First-principles data

Q: What does PET-OMat-S (machine-learned potential) give for FeAg2Cu3Sn6 (space group P3m1)?
A: The C44 is 30.58 GPa, the ν (Hill average) is 0.369, the v_L (polycrystal) is 3.362 km/s, the aggregate shear-wave velocity V_S is 1.533 km/s and the Θ_D (elastic) is 187.2 K.

Task: estimate the MACE-MPA-0 (machine-learned potential) result for tetragonal ordered Cd0.25Hg0.25Zn0.5S (space group I-42m, no. 121).
Answer: C44 32.09 GPa, ν (Hill average) 0.328, v_L (polycrystal) 4.175 km/s, aggregate shear-wave velocity V_S 2.112 km/s and Θ_D (elastic) 247.1 K